Relaxed structures from a DFT study of Ga on Al's site near the interface of Al2O3 on Al0.25Ga0.75N(0001)

They can include metastable forms and reference structures, such as a clean host or a free molecule. Learned potentials proposed many of the starting structures, and made any amorphous part.

A periodic cell (Al70Ga57H4N75O79, charge +1, net moment 1 μB), relaxed in r2SCAN:
285
Lattice="11.4785 0 0 -0.4415 11.47 0 -0.3357 -0.4538 23.5157" pbc="T T T"
N 3.499 0.91 0.009
N 7.865 5.53 0.023
N 8.694 2.414 0.073
N 2.552 4.019 0.099
N 10.945 4.811 0.088
N 4.746 6.321 0.14
N 0.817 10.103 0.056
N 0.367 1.712 0.172
N 3.986 9.335 0.226
N 6.54 0.194 0.314
N 1.751 7.093 0.257
N 10.041 7.87 0.309
N 9.15 10.964 0.311
N 6.957 8.628 0.52
Al 5.186 1.479 0.703
Ga 2.187 2.201 0.715
Ga 10.471 3.018 0.714
Ga 7.374 3.748 0.663
Ga 4.35 4.482 0.707
Ga 2.581 10.632 0.741
Ga 1.227 5.267 0.783
Ga 9.589 6.031 0.803
Ga 6.554 6.752 0.764
Al 3.506 7.588 0.823
Ga 0.368 8.364 0.838
Ga 10.972 11.369 0.786
Al 8.298 0.731 0.861
Ga 8.754 9.168 0.937
Al 5.642 9.91 0.901
N 5.179 1.423 2.648
N 8.248 0.707 2.744
N 2.159 2.188 2.685
N 10.511 2.984 2.671
N 7.404 3.75 2.653
N 4.334 4.507 2.673
N 1.244 5.316 2.736
N 6.532 6.815 2.725
N 3.408 7.571 2.712
N 2.563 10.682 2.704
N 10.962 11.394 2.738
N 9.619 6.034 2.752
N 0.403 8.32 2.78
N 5.651 9.927 2.778
N 8.755 9.122 2.851
Al 6.51 0.219 3.345
Al 3.45 0.949 3.322
Ga 0.37 1.719 3.342
Ga 8.739 2.495 3.346
Ga 5.646 3.216 3.308
Ga 2.562 3.993 3.321
Ga 4.757 6.296 3.341
Ga 10.955 4.757 3.365
Ga 7.844 5.519 3.355
Al 1.69 7.056 3.362
Ga 10.086 7.821 3.395
Ga 6.964 8.607 3.4
Ga 3.865 9.375 3.356
Ga 0.815 10.133 3.386
Ga 9.18 10.929 3.404
N 6.526 0.2 5.242
N 3.411 0.909 5.243
N 0.315 1.739 5.304
N 8.784 2.494 5.304
N 5.649 3.229 5.265
N 2.552 3.99 5.278
N 10.929 4.715 5.328
N 7.814 5.556 5.305
N 4.799 6.323 5.299
N 1.669 7.045 5.263
N 10.041 7.847 5.341
N 3.839 9.396 5.302
N 0.829 10.139 5.336
N 6.992 8.575 5.353
N 9.176 10.861 5.353
Ga 8.288 0.7 5.933
Ga 5.178 1.445 5.903
Ga 2.103 2.205 5.936
Al 10.505 2.97 5.947
Ga 7.416 3.746 5.92
Ga 4.323 4.515 5.889
Ga 1.225 5.262 5.941
Ga 9.61 6.034 5.923
Al 6.533 6.819 5.908
Ga 3.43 7.588 5.915
Ga 0.354 8.338 5.936
Al 8.739 9.102 5.93
Ga 5.636 9.884 5.911
Al 2.553 10.645 5.923
Ga -0.083 -0.066 5.963
N 4.27 4.495 7.833
N 6.533 6.814 7.799
N 8.752 9.111 7.83
N 2.569 10.616 7.825
N -0.056 -0.04 7.925
N 8.287 0.719 7.892
N 5.165 1.453 7.856
N 2.059 2.234 7.922
N 10.493 2.911 7.862
N 7.436 3.707 7.875
N 1.246 5.226 7.923
N 9.614 6.016 7.868
N 3.429 7.627 7.87
N 0.348 8.322 7.887
N 5.585 9.888 7.861
Ga 4.755 6.3 8.411
Ga 6.959 8.63 8.44
Ga 6.508 0.2 8.512
Ga 3.4 0.929 8.511
Al 0.329 1.701 8.546
Al 8.745 2.459 8.48
Ga 5.63 3.239 8.455
Al 2.569 3.975 8.481
Ga 10.901 4.722 8.515
Ga 7.836 5.526 8.478
Ga 1.672 7.051 8.504
Ga 10.053 7.801 8.504
Al 3.858 9.386 8.471
Ga 0.811 10.103 8.536
Ga 9.194 10.898 8.506
N 4.753 6.271 10.332
N 8.765 2.474 10.368
N 5.602 3.263 10.4
N 2.642 3.981 10.401
N 7.797 5.534 10.435
N 6.928 8.708 10.377
N 3.856 9.415 10.371
N 6.475 0.209 10.481
N 3.377 0.891 10.486
N 0.299 1.694 10.506
N 10.855 4.693 10.496
N 1.673 7.017 10.485
N 10.048 7.765 10.457
N 0.851 10.048 10.503
N 9.211 10.897 10.461
Ga 1.214 5.189 10.907
Ga 6.484 6.872 10.941
Ga 5.133 1.503 11.05
Ga 7.397 3.714 10.966
Al 4.378 4.554 10.993
Ga 3.476 7.596 10.951
Ga 8.738 9.117 10.994
Al 5.588 9.92 11.014
Ga 8.284 0.697 11.097
Ga 2.09 2.221 11.058
Al 10.437 2.926 11.082
Ga 0.33 8.26 11.133
Al 2.557 10.599 11.125
Ga -0.056 -0.174 11.179
Ga 9.524 6.016 11.18
H 8.352 0.756 12.645
O 1.085 4.946 12.746
O 6.533 7.364 12.706
O 7.332 3.343 12.809
O 4.709 4.706 12.759
O 3.812 7.462 12.76
O 9.038 8.97 12.829
O 5.311 9.964 12.758
O 4.794 1.914 12.922
O 10.385 2.914 12.923
O 2.589 10.801 12.911
O 1.904 2.385 13.006
O 8.967 6.131 13.026
O 0.199 7.878 13.045
O -0.235 10.746 12.989
Al 8.098 7.651 13.52
Al 5.716 3.322 13.7
Al 0.525 3.46 13.652
Al 5.23 8.316 13.66
Al 3.93 5.996 13.763
Al 0.791 6.364 13.779
Al 8.706 2.773 13.859
Al 10.584 9.225 13.906
Al 4.172 10.853 13.914
Al 3.352 2.129 14.005
Al 1.171 11.14 14.176
O -0.422 5.487 14.678
O 2.359 6.148 14.651
O 8.686 1.234 14.829
Al 9.279 5.734 14.817
O 6.919 8.511 14.753
O 4.178 9.324 14.834
O 4.147 3.518 14.853
O 5.029 6.743 14.872
O 5.661 0.354 15.039
O 3.206 0.622 14.981
O 0.499 0.814 15.095
O 9.027 3.965 15.089
O 9.457 7.662 15.058
O 0.745 9.651 15.123
O 9.516 10.218 15.078
O 6.698 2.871 15.19
Al 10.228 0.442 15.323
O 0.801 3.377 15.4
O 7.485 5.849 15.568
Al 8.076 9.462 15.717
Al 7.145 0.919 15.831
Al 6.387 7.18 15.928
Al 7.498 4.125 16.218
Al -0.163 4.759 16.336
Al 2.314 6.338 16.42
Al 4.598 0.744 16.478
Al 3.955 9.057 16.512
Al 0.565 1.953 16.582
Al 4.361 3.874 16.585
O 7.281 10.75 16.608
O 2.471 8.091 16.732
Al 0.964 9.13 16.784
O 10.367 1.229 16.873
O 9.7 5.717 16.865
O 0.735 6.09 16.98
Al 9.622 7.496 16.977
O 3.823 2.271 17.119
O 5.247 7.961 17.126
O 7.973 8.292 17.086
O 5.923 4.455 17.247
O 6.194 1.352 17.338
O 3.281 5.134 17.291
O 10.791 8.796 17.33
O 3.934 10.636 17.335
O -0.223 3.416 17.566
O 8.482 3.689 17.713
O 1.542 1.359 18.022
Al 9.638 2.386 17.989
Ga 7.162 9.76 18.333
O 1.562 9.815 18.367
Al 9.076 5.256 18.573
O 8.477 1.179 18.727
Al 3.183 2.212 18.763
Al 5.02 7.612 18.841
O 9.72 7.144 18.898
Al 6.772 1.156 19.015
Al 10.279 9.228 19.031
Al 1.529 -0.083 19.12
Al 5.887 4.594 19.053
O 2.112 3.616 19.204
Al 2.909 5.252 19.226
Al 4.101 10.574 19.246
O -0.616 10.937 19.198
O 5.853 10.92 19.215
O 4.658 5.955 19.303
O 3.736 8.739 19.272
O 8.693 10.045 19.294
Al 0.279 3.38 19.351
O 1.689 6.579 19.39
O 6.524 8.255 19.387
O 3.401 0.538 19.468
O 10.589 2.055 19.521
O 4.858 3.137 19.476
O 10.632 4.85 19.518
Al 1.947 8.383 19.54
Al 9.834 0.364 19.572
O 7.519 5.186 19.56
Al -0.182 6.59 19.704
O 0.138 8.44 19.981
O 6.738 1.915 20.807
O 1.589 -0.338 21.027
O 3.099 5.048 21.145
Al 6.71 8.119 21.112
O 0.561 3.572 21.217
O 3.974 10.561 21.205
O 9.254 0.515 21.288
O 3.415 2.221 21.401
Al 5.214 2.845 21.354
O 8.893 3.769 21.43
O 5.821 4.642 21.359
O 2.094 8.595 21.355
Al 7.594 5.097 21.503
O 10.768 6.309 21.457
O 7.962 6.91 21.522
O 4.987 7.598 21.495
Al 3.175 0.386 21.558
O 10.009 9.216 21.599
Al 0.486 9.52 21.636
Al 8.347 2.027 21.693
Al 2.256 3.585 21.738
Al 10.576 4.484 21.688
Al 4.534 5.849 21.788
O 7.129 9.592 21.816
Al 3.743 8.934 21.875
Al 9.589 7.504 22
Al 8.656 10.355 21.981
H 0.03 1.221 22.666
H 6.255 -0.377 22.811
H 1.381 6.67 22.752
N 5.296 2.724 23.444

A periodic cell (Al70Ga57H4N75O79, charge +2), relaxed in r2SCAN:
285
Lattice="11.4785 0 0 -0.4415 11.47 0 -0.3357 -0.4538 23.5157" pbc="T T T"
N 3.498 0.91 0.007
N 7.864 5.532 0.036
N 8.693 2.416 0.074
N 2.553 4.021 0.096
N 10.944 4.811 0.086
N 4.748 6.324 0.144
N 0.816 10.103 0.056
N 0.365 1.713 0.168
N 3.987 9.336 0.226
N 6.539 0.195 0.317
N 1.75 7.094 0.256
N 10.039 7.869 0.318
N 9.145 10.959 0.316
N 6.965 8.636 0.52
Al 5.182 1.481 0.7
Ga 2.187 2.202 0.708
Ga 10.471 3.019 0.709
Ga 7.371 3.747 0.661
Ga 4.349 4.481 0.702
Ga 6.556 6.766 0.743
Ga 2.581 10.634 0.736
Ga 1.228 5.266 0.777
Ga 9.593 6.029 0.801
Al 3.503 7.591 0.818
Ga 0.371 8.366 0.836
Ga 10.975 11.371 0.779
Al 8.296 0.735 0.858
Ga 8.751 9.167 0.936
Al 5.643 9.91 0.894
N 5.179 1.427 2.647
N 8.248 0.711 2.743
N 2.159 2.19 2.681
N 10.511 2.986 2.669
N 7.404 3.754 2.655
N 4.334 4.51 2.671
N 1.245 5.318 2.732
N 6.535 6.833 2.733
N 3.406 7.574 2.709
N 2.563 10.684 2.701
N 10.962 11.397 2.734
N 9.623 6.035 2.754
N 0.403 8.322 2.779
N 5.653 9.927 2.78
N 8.753 9.123 2.863
Al 6.51 0.229 3.339
Al 3.449 0.952 3.319
Ga 0.372 1.723 3.338
Ga 8.742 2.5 3.342
Ga 5.644 3.219 3.305
Ga 2.56 3.994 3.316
Ga 7.852 5.517 3.345
Ga 4.744 6.297 3.331
Ga 10.961 4.755 3.363
Al 1.687 7.056 3.359
Ga 10.093 7.819 3.391
Ga 6.96 8.62 3.412
Ga 3.858 9.377 3.35
Ga 0.815 10.137 3.383
Ga 9.185 10.944 3.398
N 6.526 0.201 5.238
N 3.411 0.912 5.24
N 0.315 1.741 5.3
N 8.784 2.497 5.301
N 5.65 3.231 5.262
N 2.553 3.993 5.273
N 10.93 4.718 5.326
N 7.813 5.563 5.3
N 4.802 6.327 5.29
N 1.669 7.047 5.26
N 10.04 7.852 5.341
N 3.842 9.399 5.298
N 0.829 10.142 5.333
N 9.177 10.863 5.348
N 6.993 8.58 5.358
Ga 8.287 0.704 5.928
Ga 5.175 1.447 5.901
Ga 2.103 2.207 5.935
Al 10.507 2.972 5.946
Ga 7.415 3.745 5.915
Ga 4.322 4.514 5.885
Ga 1.227 5.264 5.941
Ga 9.614 6.035 5.92
Al 6.532 6.823 5.908
Ga 3.429 7.592 5.911
Ga 0.359 8.343 5.935
Al 8.739 9.107 5.931
Ga 5.633 9.89 5.914
Al 2.553 10.65 5.921
Ga -0.079 -0.062 5.961
N 4.272 4.497 7.827
N 6.534 6.814 7.797
N 8.754 9.112 7.83
N 2.57 10.616 7.821
N -0.055 -0.04 7.922
N 8.288 0.719 7.887
N 5.167 1.453 7.852
N 2.061 2.235 7.917
N 10.495 2.913 7.859
N 7.438 3.709 7.869
N 1.247 5.227 7.919
N 9.613 6.019 7.865
N 3.432 7.627 7.864
N 0.348 8.323 7.884
N 5.587 9.888 7.86
Ga 4.755 6.3 8.412
Ga 6.96 8.63 8.442
Ga 6.509 0.202 8.512
Ga 3.4 0.93 8.512
Al 0.332 1.702 8.547
Al 8.749 2.461 8.477
Ga 5.631 3.24 8.453
Al 2.569 3.975 8.481
Ga 10.903 4.722 8.516
Ga 7.836 5.527 8.481
Ga 1.672 7.05 8.504
Ga 10.056 7.803 8.507
Al 3.857 9.386 8.472
Ga 0.813 10.104 8.537
Ga 9.197 10.9 8.508
N 4.755 6.271 10.33
N 8.765 2.471 10.365
N 5.603 3.262 10.395
N 2.643 3.98 10.397
N 7.799 5.533 10.433
N 6.93 8.706 10.377
N 3.857 9.414 10.368
N 6.476 0.209 10.478
N 3.377 0.891 10.483
N 0.3 1.693 10.504
N 10.855 4.692 10.493
N 1.675 7.017 10.479
N 10.05 7.763 10.455
N 0.852 10.047 10.501
N 9.213 10.896 10.459
Ga 1.216 5.188 10.908
Ga 6.484 6.869 10.946
Ga 7.398 3.712 10.968
Al 4.378 4.553 10.993
Ga 3.476 7.596 10.952
Ga 8.739 9.116 10.998
Al 5.588 9.919 11.016
Ga 8.284 0.694 11.095
Ga 5.132 1.503 11.052
Ga 2.09 2.221 11.063
Al 10.439 2.925 11.084
Ga 0.333 8.259 11.137
Al 2.558 10.599 11.126
Ga -0.053 -0.174 11.183
Ga 9.526 6.013 11.186
H 8.356 0.734 12.644
O 1.087 4.948 12.744
O 6.536 7.369 12.706
O 7.333 3.336 12.808
O 4.712 4.705 12.756
O 3.813 7.46 12.758
O 9.042 8.967 12.829
O 5.311 9.965 12.758
O 4.792 1.913 12.919
O 10.382 2.916 12.922
O 2.589 10.799 12.909
O 1.902 2.388 13.005
O 8.966 6.128 13.025
O 0.2 7.876 13.042
O -0.233 10.745 12.988
Al 8.102 7.65 13.526
Al 5.716 3.319 13.701
Al 0.521 3.467 13.656
Al 5.229 8.318 13.661
Al 3.93 5.993 13.761
Al 0.793 6.363 13.781
Al 8.706 2.775 13.863
Al 10.588 9.223 13.911
Al 4.171 10.854 13.916
Al 3.35 2.128 14.005
Al 1.172 11.137 14.178
O -0.42 5.477 14.675
O 2.36 6.146 14.652
O 8.687 1.23 14.821
Al 9.281 5.731 14.819
O 6.922 8.509 14.758
O 4.179 9.324 14.834
O 4.149 3.515 14.852
O 5.029 6.743 14.868
O 5.662 0.353 15.04
O 3.207 0.618 14.978
O 0.5 0.809 15.099
O 9.028 3.964 15.094
O 9.461 7.656 15.057
O 0.742 9.645 15.122
O 9.515 10.215 15.078
O 6.705 2.867 15.188
Al 10.229 0.439 15.323
O 0.801 3.374 15.404
O 7.487 5.849 15.569
Al 8.074 9.466 15.722
Al 7.145 0.922 15.83
Al 6.383 7.175 15.925
Al 7.499 4.124 16.219
Al -0.161 4.757 16.34
Al 2.315 6.339 16.421
Al 4.599 0.743 16.479
Al 3.957 9.057 16.512
Al 0.563 1.951 16.584
Al 4.356 3.872 16.584
O 7.283 10.755 16.616
O 2.474 8.091 16.735
Al 0.964 9.126 16.784
O 10.363 1.232 16.871
O 9.701 5.715 16.869
O 0.732 6.094 16.976
Al 9.625 7.495 16.976
O 3.82 2.269 17.119
O 5.251 7.961 17.127
O 7.983 8.302 17.095
O 5.92 4.456 17.241
O 6.193 1.353 17.34
O 3.278 5.133 17.296
O 10.791 8.794 17.334
O 3.936 10.634 17.338
O -0.225 3.416 17.573
O 8.479 3.688 17.719
O 1.538 1.359 18.028
Al 9.636 2.384 17.992
Ga 7.166 9.759 18.338
O 1.561 9.813 18.369
Al 9.076 5.255 18.574
O 8.477 1.173 18.732
Al 3.177 2.208 18.76
Al 5.02 7.611 18.841
O 9.721 7.142 18.905
Al 6.771 1.155 19.015
Al 5.885 4.593 19.042
Al 10.274 9.221 19.034
Al 1.522 -0.086 19.12
O 2.112 3.614 19.214
Al 2.907 5.251 19.225
Al 4.101 10.573 19.245
O -0.625 10.933 19.193
O 5.855 10.918 19.221
O 4.659 5.955 19.308
O 3.737 8.737 19.28
O 8.684 10.036 19.332
Al 0.278 3.374 19.355
O 1.685 6.578 19.391
O 6.523 8.254 19.397
O 3.4 0.537 19.473
O 10.584 2.053 19.528
O 4.86 3.139 19.476
O 10.628 4.847 19.532
Al 1.946 8.382 19.54
Al 9.832 0.365 19.579
O 7.514 5.186 19.561
Al -0.181 6.59 19.708
O 0.135 8.442 19.988
O 6.737 1.914 20.81
O 1.584 -0.34 21.027
O 3.094 5.05 21.149
Al 6.704 8.099 21.119
O 0.558 3.564 21.222
O 3.976 10.561 21.208
O 9.249 0.511 21.298
Al 5.213 2.845 21.347
O 3.419 2.221 21.404
O 8.888 3.77 21.436
O 5.82 4.64 21.372
O 2.093 8.591 21.358
Al 7.591 5.091 21.492
O 10.773 6.31 21.466
O 7.964 6.902 21.529
O 4.985 7.593 21.503
Al 3.174 0.386 21.55
O 10.007 9.21 21.612
Al 0.488 9.517 21.633
Al 8.343 2.028 21.693
Al 2.255 3.583 21.731
Al 10.576 4.484 21.678
Al 4.531 5.845 21.785
O 7.121 9.576 21.84
Al 3.741 8.934 21.871
Al 9.591 7.498 22.003
Al 8.659 10.349 21.977
H 0.03 1.225 22.662
H 6.245 -0.37 22.812
H 1.38 6.672 22.75
N 5.295 2.724 23.448

A periodic cell (Al70Ga57H4N75O79), relaxed in r2SCAN:
285
Lattice="11.4785 0 0 -0.4415 11.47 0 -0.3357 -0.4538 23.5157" pbc="T T T"
N 3.491 0.908 0.017
N 7.854 5.535 0.021
N 8.688 2.416 0.068
N 2.548 4.014 0.107
N 10.943 4.808 0.085
N 4.733 6.312 0.144
N 0.814 10.107 0.064
N 0.36 1.704 0.181
N 6.924 8.617 0.153
N 3.961 9.327 0.231
N 6.536 0.173 0.306
N 1.736 7.09 0.262
N 10.036 7.872 0.3
N 9.141 10.957 0.302
Al 5.191 1.46 0.693
Ga 2.18 2.196 0.718
Ga 10.463 3.015 0.708
Ga 7.37 3.759 0.653
Ga 4.353 4.481 0.708
Ga 6.559 6.825 0.734
Ga 2.579 10.627 0.748
Al 8.288 0.722 0.843
Ga 1.22 5.264 0.783
Ga 9.578 6.036 0.785
Al 3.494 7.578 0.819
Ga 0.35 8.367 0.836
Al 5.685 9.838 0.836
Ga 10.955 11.354 0.79
Ga 8.649 9.134 0.856
N 5.175 1.412 2.644
N 8.242 0.701 2.733
N 2.152 2.18 2.691
N 10.505 2.979 2.671
N 7.399 3.742 2.651
N 4.328 4.495 2.676
N 1.238 5.309 2.739
N 9.612 6.027 2.743
N 6.525 6.808 2.71
N 3.4 7.56 2.712
N 5.658 9.902 2.735
N 2.559 10.676 2.711
N 10.954 11.384 2.743
N 0.394 8.315 2.781
N 8.725 9.108 2.794
Al 6.505 0.194 3.316
Al 3.447 0.942 3.32
Ga 0.36 1.71 3.338
Ga 8.731 2.485 3.335
Ga 5.643 3.204 3.301
Ga 2.556 3.987 3.318
Ga 7.83 5.519 3.337
Ga 4.761 6.289 3.328
Ga 3.874 9.368 3.334
Ga 10.945 4.755 3.358
Al 1.682 7.052 3.359
Ga 10.063 7.824 3.364
Ga 6.955 8.59 3.383
Ga 0.81 10.126 3.384
Ga 9.164 10.904 3.372
N 6.52 0.187 5.226
N 3.407 0.902 5.244
N 0.309 1.732 5.304
N 8.779 2.485 5.301
N 5.645 3.22 5.264
N 2.547 3.984 5.28
N 10.924 4.71 5.327
N 7.809 5.549 5.299
N 4.794 6.316 5.296
N 1.663 7.039 5.263
N 10.031 7.844 5.325
N 6.987 8.566 5.346
N 3.838 9.389 5.292
N 0.825 10.133 5.337
N 9.169 10.847 5.336
Ga 8.283 0.687 5.917
Ga 5.178 1.434 5.896
Ga 2.098 2.197 5.933
Al 10.499 2.964 5.941
Ga 7.413 3.741 5.912
Ga 4.32 4.51 5.884
Ga 1.22 5.257 5.938
Ga 9.602 6.031 5.913
Al 6.529 6.812 5.902
Ga 3.428 7.583 5.907
Ga 0.344 8.331 5.927
Al 8.73 9.093 5.923
Ga 5.633 9.874 5.904
Al 2.552 10.636 5.918
Ga 11.386 -0.075 5.952
N 4.268 4.492 7.832
N 6.53 6.809 7.798
N 8.747 9.103 7.827
N 2.567 10.608 7.824
N -0.062 -0.047 7.92
N 8.283 0.712 7.885
N 5.163 1.445 7.854
N 2.056 2.228 7.922
N 10.491 2.906 7.859
N 7.433 3.702 7.873
N 1.244 5.222 7.924
N 9.61 6.012 7.864
N 3.429 7.623 7.869
N 0.342 8.316 7.884
N 5.583 9.881 7.86
Ga 4.754 6.297 8.414
Ga 6.955 8.624 8.445
Ga 6.505 0.193 8.512
Ga 3.397 0.922 8.511
Al 0.325 1.694 8.543
Al 8.742 2.453 8.473
Ga 5.627 3.233 8.452
Al 2.568 3.969 8.48
Ga 10.896 4.718 8.512
Ga 7.832 5.522 8.479
Ga 1.672 7.049 8.502
Ga 10.05 7.795 8.504
Al 3.857 9.38 8.474
Ga 0.807 10.097 8.533
Ga 9.189 10.89 8.504
N 4.755 6.271 10.339
N 8.764 2.469 10.362
N 5.598 3.259 10.398
N 2.645 3.976 10.399
N 7.794 5.531 10.439
N 6.925 8.704 10.388
N 3.857 9.412 10.378
N 6.473 0.206 10.487
N 3.372 0.886 10.489
N 0.296 1.687 10.504
N 10.855 4.689 10.495
N 1.679 7.019 10.486
N 10.047 7.759 10.459
N 0.849 10.043 10.504
N 9.207 10.888 10.461
Ga 1.218 5.188 10.898
Ga 7.395 3.707 10.963
Al 4.38 4.553 10.998
Ga 6.484 6.869 10.965
Ga 3.482 7.595 10.969
Ga 8.736 9.109 11.006
Al 5.586 9.918 11.032
Ga 8.284 0.693 11.096
Ga 5.128 1.501 11.055
Ga 2.084 2.219 11.065
Al 10.436 2.921 11.084
Ga 0.329 8.255 11.138
Al 2.555 10.593 11.131
Ga -0.06 -0.182 11.184
Ga 9.523 6.01 11.189
H 8.368 0.754 12.645
O 1.109 4.952 12.732
O 6.543 7.367 12.732
O 7.324 3.32 12.799
O 4.73 4.72 12.763
O 3.841 7.471 12.778
O 9.04 8.962 12.838
O 5.309 9.969 12.778
O 4.777 1.923 12.921
O 10.377 2.912 12.922
O 2.586 10.778 12.917
O 1.889 2.39 13.004
O 8.968 6.124 13.031
O 0.201 7.867 13.046
O -0.245 10.735 12.993
Al 8.109 7.646 13.555
Al 5.71 3.321 13.702
Al 0.507 3.493 13.658
Al 5.253 8.329 13.7
Al 3.963 6.007 13.784
Al 0.807 6.358 13.778
Al 8.687 2.756 13.862
Al 10.575 9.208 13.929
Al 4.163 10.851 13.944
Al 3.335 2.137 14.011
Al 1.165 11.129 14.175
O -0.406 5.421 14.634
O 2.378 6.152 14.641
O 8.675 1.22 14.84
O 4.134 3.53 14.849
Al 9.294 5.715 14.824
O 6.935 8.515 14.785
O 5.036 6.76 14.927
O 4.21 9.33 14.883
O 3.206 0.616 14.971
O 5.664 0.363 15.053
O 0.496 0.796 15.102
O 9.015 3.953 15.079
O 9.494 7.643 15.051
O 0.742 9.634 15.114
O 9.501 10.205 15.104
O 6.686 2.892 15.183
Al 10.225 0.433 15.335
O 0.833 3.366 15.396
O 7.496 5.859 15.575
Al 8.056 9.479 15.784
Al 7.156 0.88 15.867
Al 6.412 7.194 15.996
Al 7.492 4.13 16.216
Al -0.133 4.764 16.327
Al 2.346 6.354 16.41
Al 4.614 0.753 16.497
Al 0.576 1.954 16.579
Al 4.367 3.882 16.582
Al 4.002 9.055 16.574
O 2.502 8.1 16.733
O 7.265 10.748 16.664
O 9.728 5.702 16.83
Al 0.984 9.117 16.773
O 10.37 1.249 16.868
O 0.742 6.136 16.911
Al 9.641 7.482 16.974
O 3.836 2.279 17.116
O 7.974 8.254 17.107
O 5.295 7.975 17.231
O 6.205 1.37 17.348
O 5.925 4.462 17.252
O 3.277 5.132 17.285
O 10.803 8.795 17.31
O 3.937 10.652 17.353
O -0.199 3.433 17.554
O 8.491 3.707 17.701
O 1.565 1.366 18.003
Al 9.648 2.411 17.983
O 1.56 9.82 18.354
Ga 7.144 9.687 18.492
Al 9.082 5.267 18.567
O 8.49 1.214 18.74
Al 3.201 2.227 18.764
O 9.725 7.107 18.862
Al 6.787 1.158 19.023
Al 5.066 7.634 18.994
Al 10.318 9.28 18.989
Al 1.559 -0.066 19.11
Al 5.887 4.603 19.063
O 2.121 3.624 19.195
Al 2.914 5.261 19.226
O 8.748 10.087 19.235
O 5.841 10.938 19.222
O -0.583 10.975 19.175
Al 0.295 3.397 19.345
O 4.652 5.949 19.306
O 3.721 8.755 19.272
Al 4.101 10.581 19.27
O 1.681 6.582 19.368
O 3.4 0.548 19.471
O 10.617 2.076 19.493
O 4.858 3.137 19.479
O 10.642 4.852 19.511
Al 1.937 8.388 19.53
Al 9.863 0.395 19.556
O 7.524 5.183 19.554
O 6.54 8.264 19.604
Al -0.187 6.597 19.696
O 0.121 8.443 19.947
O 6.75 1.926 20.808
O 1.585 -0.327 21.029
O 3.082 5.048 21.146
O 0.565 3.578 21.214
O 3.944 10.557 21.215
O 9.35 0.581 21.287
O 2.048 8.595 21.349
O 3.416 2.225 21.406
Al 5.223 2.851 21.359
O 8.898 3.789 21.426
O 5.817 4.653 21.356
O 10.786 6.318 21.449
Al 7.596 5.135 21.495
O 7.991 6.932 21.52
O 4.88 7.597 21.463
Al 6.674 8.211 21.511
Al 3.165 0.393 21.572
O 10.031 9.24 21.603
Al 0.469 9.538 21.641
O 7.144 9.847 21.613
Al 8.365 2.046 21.686
Al 2.254 3.584 21.747
Al 10.58 4.493 21.683
Al 4.514 5.85 21.794
Al 3.687 8.929 21.883
Al 9.602 7.516 21.987
Al 8.69 10.418 21.962
H 0.017 1.21 22.675
H 6.296 -0.397 22.803
H 1.363 6.667 22.757
N 5.293 2.716 23.443
